Calculated properties

Crystal, Symmetry, System, Method, Mean atomic volume [Å³/atom]
Ge2SiN4, Cc, +3% biaxial strain in the (100) plane, DFT (PBEsol), 11.1